DFT results

We ran PBEsol on Pt diffusing interstitially in c-In2O3 (path: the lowest for long-range travel, charge +2) (remark: depends on the cell's size; not checked against measurements) and found that its migration barrier is 1.29 eV, its migration volume (positive if pressure raises the barrier) is 7.6 Å³, its slope of the migration barrier with tensile biaxial strain in the (001) plane (minimum over orientations) is -123 meV/%, its slope of the migration barrier with tensile biaxial strain in the (001) plane (maximum over orientations) is -18 meV/%, its slope of the migration barrier with tensile strain under uniaxial stress along [110] (minimum over orientations) is -105 meV/% and its slope of the migration barrier with tensile strain under uniaxial stress along [110] (maximum over orientations) is 93 meV/%.
When an adsorbed Si atom on Si/Zr-terminated ZrSi(111) (CrB structure) (ideal surface with the energetically preferred termination) is calculated with RPBE (remark: the same calculation in r2SCAN missed its lab check on pure metals' adatoms; the path runs obliquely to this direction), the migration barrier (along [1-10]) is 0.76 eV, the activation energy of diffusion, formation plus migration (along [1-10], stoichiometric crystal at 300 °C) is 1.15 eV, the migration barrier (across [1-10]) is 0.76 eV and the activation energy of diffusion, formation plus migration (across [1-10], stoichiometric crystal at 300 °C) is 1.15 eV.
We ran r2SCAN on Ar diffusing interstitially in ferroelectric orthorhombic HfO2 (path: the lowest for long-range travel along one line, charge 0) (remark: not checked against measurements) and found that its migration barrier is 1.54 eV, its migration volume (positive if pressure raises the barrier) is 0.4 Å³, its slope of the migration barrier with tensile biaxial strain in the (001) plane is 101 meV/% and its slope of the migration barrier with tensile strain under uniaxial stress along [100] is 66 meV/%.
When Zn migration by the interstitial mechanism in ZrN (space group Fm-3m) is calculated with PBEsol on r2SCAN geometries (remark: not checked against measurements), the migration barrier (in all three dimensions) is 1.82 eV, the solution energy at the highest saddle (against bulk Zn) is 9.94 eV, the energy of the true interstitial above the lowest form, where it takes a host atom's site is 0.58 eV and the migration barrier as a true interstitial, never resting on a host atom's site is 1.24 eV.
We ran r2SCAN on Ag migration by the vacancy mechanism in WC (space group P-6m2) (on C's site, paired with a vacancy of C) (remark: not checked against measurements; an upper bound; activation energies built on it missed their lab check) and found that its migration barrier (within the (001) plane) is 3.78 eV, its upper bound on the migration barrier (in all three dimensions) is 5.08 eV and its top of the highest hop in which the guest moves (above the lowest guest-vacancy pair) is 1.65 eV.
When Ru diffusion via vacancies in TaSi2 (space group No. 180) (substituting for Ta, as a complex with a vacant Ta site) is calculated with optB86b-vdW on r2SCAN geometries (remark: not checked against measurements; an upper bound; activation energies built on it missed their lab check), the migration barrier (along [001]) is 5.64 eV, the upper bound on the migration barrier (in all three dimensions) is 5.82 eV and the top of the highest hop in which the guest moves (above the lowest guest-vacancy pair) is 4.05 eV.
When vacancy-assisted diffusion of substitutional Ga on Al sites in theta-Al2O3 (path: the lowest for long-range travel along one line, charge -3) is calculated with r2SCAN (remark: not checked against measurements), the migration barrier is 2.54 eV.
We ran r2SCAN on Mg migration by the interstitial mechanism in cubic Y2O3 (space group Ia-3) (path: the lowest for long-range travel, charge +2) (remark: not checked against measurements) and found that its migration barrier is 1.10 eV.
We ran optB86b-vdW on r2SCAN geometries on Sn diffusing interstitially in NiSi (space group No. 62) (short axis b, intermediate axis a, long axis c) (remark: not checked against measurements) and found that its migration barrier (along [010]) is 1.65 eV, its migration barrier (in all three dimensions) is 2.12 eV and its solution energy at the highest saddle (against bulk Sn) is 5.86 eV.
We ran HSE06 on Co diffusing interstitially in diamond (C) (path: the lowest for long-range travel, charge +1) and found that its migration barrier is 0.95 eV.
We ran PBEsol on Al diffusing interstitially in GaN (path: the lowest for long-range travel within one plane, charge +1) (remark: not checked against measurements) and found that its migration barrier is 1.36 eV.
When Mo migration by the vacancy mechanism in WSi2 (space group I4/mmm) (on W's site, paired with a vacancy of W) is calculated with PBEsol on r2SCAN geometries (remark: not checked against measurements; a structure wasn't relaxed in its final electronic state; an upper bound; activation energies built on it missed their lab check), the migration barrier (within the (001) plane) is 7.01 eV, the upper bound on the migration barrier (in all three dimensions) is 9.84 eV and the top of the highest hop in which the guest moves (above the lowest guest-vacancy pair) is 6.85 eV.